DFT results

crystal, system, theory, remark, result
Zn_Al defect near the interface between amorphous Al2O3 and the amorphous In3GaZn2O8 beneath it, "1.3 Å into the amorphous Al2O3 from interface 1, at a site bonded to 4 O, Fermi level at the VBM of amorphous In3GaZn2O8, against hcp Zn and fcc Al", r2SCAN, one site in one model; not checked against measurements, E_f (q = 0) 5.64 eV; E_f (q = -1) 5.95 eV
amorphous oxide with a metal composition of In:Ga:Zn = 1:3:2, "O atom (bonded to 2 Ga and 1 Zn; 2.96 Å from the defect) at interstitial H (charge -1; as H on metal; nearest metals Zn at 1.8 Å, In at 2.0 Å, Zn at 2.0 Å, Ga at 3.1 Å and Zn at 3.6 Å)", LAK on r2SCAN geometries, such values missed their lab check; a learned potential made the glass; usually not the lowest form at this charge; includes a lasting rearrangement of the glass, C_Q (e²qQ/h) of ¹⁷O 4.47 MHz